DFT results

r2SCAN with spin–orbit coupling predicts that electrons in ZnZrF6 [Fm-3m] (remark: The electrons are so heavy that they may hop rather than move in bands, which the calculation assumes) has a thermopower at room temperature for a doping level of 1e+18 cm⁻³ of -867 uV/K, a thermopower at room temperature for a doping level of 1e+19 cm⁻³ of -669 uV/K, a thermopower at room temperature for a doping level of 1e+20 cm⁻³ of -470 uV/K and a thermopower at room temperature for a doping level of 1e+21 cm⁻³ of -271 uV/K.

HSE06 with spin–orbit coupling gives holes in Ba2 O6 Te1 Zn1 [R-3m] a thermopower at room temperature for a doping level of 1e+18 cm⁻³ of 728 uV/K, a thermopower at room temperature for a doping level of 1e+19 cm⁻³ of 529 uV/K, a thermopower at room temperature for a doping level of 1e+20 cm⁻³ of 332 uV/K and a thermopower at room temperature for a doping level of 1e+21 cm⁻³ of 139 uV/K.

r2SCAN with spin–orbit coupling gives holes in B2 Rh5 Sc2 Ti1 [P4/mbm] (remark: The undoped crystal's own electrons and holes change the coefficient by 10 μV/K or more up to 10²¹ per cm³ at 300 K, up to 10²¹ at 600 K and up to 10²¹ at 900 K, and the second set's often at heavier doping and lower temperature too. Those values, of which some even have their sign reversed, hang on the overlap, and on giving electrons and holes the same relaxation time. r2SCAN can close a real gap) a thermopower at room temperature for a doping level of 1e+18 cm⁻³ of -6 uV/K, a thermopower at room temperature for a doping level of 1e+19 cm⁻³ of -6 uV/K, a thermopower at room temperature for a doping level of 1e+20 cm⁻³ of -6 uV/K and a thermopower at room temperature for a doping level of 1e+21 cm⁻³ of -4 uV/K.

HSE06 with spin–orbit coupling gives electrons in Ba2 O6 Sr1 W1 [C2/m] a thermopower at room temperature for a doping level of 1e+18 cm⁻³ of -520 uV/K, a thermopower at room temperature for a doping level of 1e+19 cm⁻³ of -327 uV/K, a thermopower at room temperature for a doping level of 1e+20 cm⁻³ of -168 uV/K and a thermopower at room temperature for a doping level of 1e+21 cm⁻³ of -63 uV/K.

HSE06 with spin–orbit coupling gives electrons in O6 Rh2 U1 [P4_2/mnm] (remark: The electrons are so heavy that they may hop rather than move in bands, which the calculation assumes) a thermopower at room temperature for a doping level of 1e+18 cm⁻³ of -774 uV/K, a thermopower at room temperature for a doping level of 1e+19 cm⁻³ of -576 uV/K, a thermopower at room temperature for a doping level of 1e+20 cm⁻³ of -377 uV/K and a thermopower at room temperature for a doping level of 1e+21 cm⁻³ of -176 uV/K.

r2SCAN with spin–orbit coupling predicts that electrons in Cd1 O5 Se2 [C2/c] has a thermopower at room temperature for a doping level of 1e+18 cm⁻³ of -565 uV/K, a thermopower at room temperature for a doping level of 1e+19 cm⁻³ of -368 uV/K, a thermopower at room temperature for a doping level of 1e+20 cm⁻³ of -180 uV/K and a thermopower at room temperature for a doping level of 1e+21 cm⁻³ of -57 uV/K.

r2SCAN with spin–orbit coupling predicts that electrons in normal spinel Mg2SnO4 has a thermopower at room temperature for a doping level of 1e+18 cm⁻³ of -344 uV/K, a thermopower at room temperature for a doping level of 1e+19 cm⁻³ of -161 uV/K and a thermopower at room temperature for a doping level of 1e+20 cm⁻³ of -46 uV/K.

HSE06 with spin–orbit coupling predicts that electrons in Mo1 S1 Se1 [P-6m2] has a thermopower at room temperature for a doping level of 1e+18 cm⁻³ of -521 uV/K, a thermopower at room temperature for a doping level of 1e+19 cm⁻³ of -323 uV/K, a thermopower at room temperature for a doping level of 1e+20 cm⁻³ of -131 uV/K and a thermopower at room temperature for a doping level of 1e+21 cm⁻³ of -18 uV/K.